Calculated properties

1. gaseous MnH(CO)3, name: tricarbonylhydridomanganese: PBE0-D3(BJ)//ωB97X-D3(BJ) (remark: a ground state's spin is unsure) electronic energy of the singlet state with respect to the triplet state 0.42 eV, electronic energy of the S = 2 state relative to the S = 1 state 0.48 eV
2. a-SiO2 (4.1 OH/nm²), band of the O-H stretch of hydrogen-bonded OH bonded to Si (the 2nd highest in wavenumber of 3 such; one mode per cell) at the reacting site before the step O-H* + O-Hf(C5H5)(NMe2)2* → (O)2Hf(C5H5)(NMe2)* + HNMe2 (earlier: HfCp(NMe2)3 binds at O-H and loses NMe2 as HNMe2), A_cell = 1.5 nm²: r2SCAN+rVV10 (remark: such values missed their lab check in r2SCAN+rVV10; one small patch, and a learned potential made the glass) vibrational frequency in the harmonic approximation 3427 cm⁻¹, harmonic wavenumber after deuteration (H → D) 2498 cm⁻¹
3. otherwise H-passivated Si(001)-2×1 surface, reaction Si2H6(g) → Si2H5* + H* (dissociative adsorption) at the two atoms of one dimer (bare Ge and bare Ge), lateral cell area of 2.36 nm²: rev-vdW-DF2//r2SCAN+rVV10 (remark: r2SCAN+rVV10 missed its lab check on barriers) transition-state energy relative to the adsorbed state 0.49 eV, apparent activation energy (TS relative to the separated reactants) 0.11 eV, reverse activation barrier E_a(rev) 1.69 eV, overall energy barrier (largest rise from any state to a later one) 0.49 eV
4. Ni(cyclo[C(CHCH3)CHCHCHCH])(EtCp) adsorbed on Al/Ni-terminated NiAl(110): rev-vdW-DF2 d_min(Ni–Al), adsorbate Ni to surface Al 2.45 Å, shortest bond from adsorbate Ni to surface Ni 2.51 Å, d_min(C–Ni), adsorbate C to surface Ni 2.06 Å, d_min(C–Al), adsorbate C to surface Al 2.05 Å, length of the longest C-C bond within the adsorbed species 1.53 Å, longest nickel-carbon bond length in the adsorbate 2.29 Å
5. amorphous oxide with a metal composition of In:Ga:Zn = 5:1:6, Ga atom (bonded to 4 O; 3.18 Å from the defect) at interstitial H (charge +1; as a hydroxyl; nearest metals Zn at 2.5 Å, In at 2.6 Å, In at 2.7 Å, In at 3.1 Å and Ga at 3.2 Å): LAK on r2SCAN geometries (remark: such values missed their lab check; a learned potential made the glass) nuclear quadrupole coupling constant C_Q of ⁷¹Ga 15.3 MHz
6. diamond cubic silicon (No. 227), substitutional chlorine impurity, charge +2, spin 1/2, about C2v symmetry, nucleus: Si with 4 Si at 2.35 to 2.36 Å, 3.89 Å from the atom with the most spin, mean of 2 alike: r2SCAN on HSE06 geometries local spin population from Voronoi analysis 0.005 electrons
7. Al(CH3)/Cu(111): RPBE//rev-vdW-DF2 (remark: the same calculation in rev-vdW-DF2 missed its lab check) formation energy (reference species: Al(s), CH4(g), H2(g)) 0.22 eV
8. otherwise uncovered Si(001)-2×1 surface, one C atom buried just below the reacting site, reaction BH2* → BH* + H* (decomposition of an adsorbed fragment; the group's H moves to a surface Si atom that is three or more bonds from its site, and its B atom bonds to a surface Si atom that is two bonds from its site) at the two atoms of one dimer (Si-BH2 and Si-H), lateral cell area of 2.36 nm²: r2SCAN+rVV10 (remark: the surface rearranged as it relaxed) zero-point energy correction to the activation energy -0.08 eV, change in zero-point energy on reaction -0.02 eV